When tetragonal MgRb$_2$SiSe$_4$ (space group I-42m) (lattice fixed to that of Rb$_2$MgSiS$_4$) is calculated with HSE, the lowest q = 0 optical phonon frequency ν$_{opt}$ (minus sign if imaginary) is 66.94 1/cm. When trigonal Sn$_2$SiS$_2$Se$_4$ (space group P3m1) is calculated with r2SCAN+D3(BJ), the lowest q = 0 optical phonon frequency ν$_{opt}$ (minus sign if imaginary) is 19.09 1/cm. We ran SevenNet-l3i5 (machine-learned potential) on monoclinic La$_2$Sr$_2$O$_2$Te$_3$ (space group C2/m) and found that its lowest q = 0 optical phonon frequency ν$_{opt}$ (minus sign if imaginary) is 50.20 1/cm. When orthorhombic NbTaHf$_2$Ge$_2$ (space group Immm) ([001]–[010] shear strain: +1.5%) is calculated with GGA-PBEsol, the lowest q = 0 optical phonon frequency ν$_{opt}$ (minus sign if imaginary) is 90.53 1/cm. When HfPtS4 (space group P-3m1) (+1% biaxial strain in the (0001) plane) is calculated with optB88-vdW, the lowest q = 0 optical phonon frequency ν$_{opt}$ (minus sign if imaginary) is 36.15 1/cm. When In2Al2Sb3As (space group P-4m2) is calculated with GGA-PBEsol, the lowest q = 0 optical phonon frequency ν$_{opt}$ (minus sign if imaginary) is 42.15 1/cm. We ran PET-OMat-S (machine-learned potential) on orthorhombic SiGe (space group Imm2) and found that its lowest q = 0 optical phonon frequency ν$_{opt}$ (minus sign if imaginary) is 96.05 1/cm. We ran GGA-PBEsol on Rh5Ni (space group P4/mmm) (+2% uniaxial strain along [001]) and found that its lowest q = 0 optical phonon frequency ν$_{opt}$ (minus sign if imaginary) is 95.43 1/cm. We ran GGA-PBEsol on Pt2Mo-type Ni$_2$Mo (space group Immm) (-4.5% (001) biaxial strain, out-of-plane dimension fixed) and found that its lowest q = 0 optical phonon frequency ν$_{opt}$ (minus sign if imaginary) is 193.9 1/cm. We ran r²SCAN on orthorhombic CdSr$_2$PSb (space group Cmc2$_1$) (lattice fixed to that of Sr$_2$CdAsSb) and found that its lowest q = 0 optical phonon frequency ν$_{opt}$ (minus sign if imaginary) is 51.10 1/cm. When trigonal Zn$_2$HgTe$_3$ (space group P3m1) ([1-100]–[11-20] shear strain: +1.2%) is calculated with PET-OMAD-S (machine-learned potential), the lowest q = 0 optical phonon frequency ν$_{opt}$ (minus sign if imaginary) is 22.72 1/cm. When CaMg2H6 (space group P4/mmm) (on the lattice of SrMg2H6) is calculated with AM05+SOC, the lowest q = 0 optical phonon frequency ν$_{opt}$ (minus sign if imaginary) is 112.2 1/cm. We ran HSE on trigonal Mg$_2$STe (space group P3m1) ((0001)-plane biaxial strain: +0.75%) and found that its lowest q = 0 optical phonon frequency ν$_{opt}$ (minus sign if imaginary) is 67.66 1/cm. When MgZnO2 (space group Pmmn) is calculated with GGA-PBEsol, the lowest q = 0 optical phonon frequency ν$_{opt}$ (minus sign if imaginary) is 132.2 1/cm, the average lattice thermal conductivity at 300 K is 11.86 W/m·K and the orientation-averaged phonon thermal conductivity at 300 K for isotopically pure material is 12.04 W/m·K. We ran GGA-PBEsol on orthorhombic NiTa$_2$ (space group Fmmm) and found that its lowest q = 0 optical phonon frequency ν$_{opt}$ (minus sign if imaginary) is 89.11 1/cm. We ran r²SCAN on Hf2NbAs (space group P4/mmm) and found that its lowest q = 0 optical phonon frequency ν$_{opt}$ (minus sign if imaginary) is 86.05 1/cm. We ran HSE on Hf2TaIn (space group P4/mmm) and found that its lowest q = 0 optical phonon frequency ν$_{opt}$ (minus sign if imaginary) is 110.2 1/cm. We ran GGA-PBEsol on HfSn3Zr4N2 (space group Fmmm) and found that its lowest q = 0 optical phonon frequency ν$_{opt}$ (minus sign if imaginary) is -44.45 1/cm. When rhombohedral ScK$_2$RbCl$_6$ (space group R-3) (uniaxial strain ∥ [11-20]: +0.5%) is calculated with r²SCAN, the lowest q = 0 optical phonon frequency ν$_{opt}$ (minus sign if imaginary) is 58.88 1/cm, the ⟨ε$_∞$⟩ is 2.443 and the long-wavelength index of refraction (isotropic average) is 1.563. We ran MACE-MPA-0 (machine-learned potential) on monoclinic Ga$_2$Cu$_4$Pt$_5$Ni (space group C2/m) and found that its lowest q = 0 optical phonon frequency ν$_{opt}$ (minus sign if imaginary) is 43.78 1/cm. We ran MACE-MPA-0 (machine-learned potential) on orthorhombic VCu$_2$RbS$_4$ (space group Ama2) ([100]–[010] shear strain: +4.5%) and found that its lowest q = 0 optical phonon frequency ν$_{opt}$ (minus sign if imaginary) is 36.94 1/cm. We ran PET-OMat-S (machine-learned potential) on cubic GaPdLaCa (space group F-43m) and found that its lowest q = 0 optical phonon frequency ν$_{opt}$ (minus sign if imaginary) is 51.24 1/cm. We ran PET-OMAD-S (machine-learned potential) on monoclinic AgIrTe$_4$ (space group P2/m) (at 1 GPa) and found that its lowest q = 0 optical phonon frequency ν$_{opt}$ (minus sign if imaginary) is 54.67 1/cm. When cubic InB$_3$N$_4$ (space group P-43m) is calculated with GFN1-xTB (tight binding), the lowest q = 0 optical phonon frequency ν$_{opt}$ (minus sign if imaginary) is 252.1 1/cm.